crystal & symmetry & system & theory & remark & result \\
\hline
cubic Y$_{2}$O$_{3}$ & Ia$\bar{3}$ & germanium–aluminum defect pair (Ge$_{\mathrm{Y}}$–Al$_{\mathrm{Y}}$) & PBE0 & the host may rearrange around Al_Y–Ge_Y(+3) & complex binding energy for (Al$_{\mathrm{Y}}$–Ge$_{\mathrm{Y}}$)$^{+3}$ formed from Al$_{\mathrm{Y}}^{+2}$ + Ge$_{\mathrm{Y}}^{+1}$ (isolated defects minus complex) 0.40 eV \\
rorisite (CaClF) & P4/nmm & (103) surface plane, terminated by CaCl over F & r2SCAN & - & outward relaxation of surface Cl atoms relative to the slab center 0.15 angstrom; outward relaxation of surface Ca atoms relative to the slab center -0.35 angstrom \\
Y$_{4}$Ge$_{3}$(100) slab & I$\bar{4}$3d & terminated by half a plane of Ge over 2 Y & r2SCAN & - & electron work function 2.71 eV \\
CuAuGa2O4 & P-6m2 & interstitial O, in the growth that favours it most & r2SCAN with HSE06 band edges & further charges may be stable & formation energy ΔE$_{f}$ with the Fermi level at the center of the bandgap 1.36 eV \\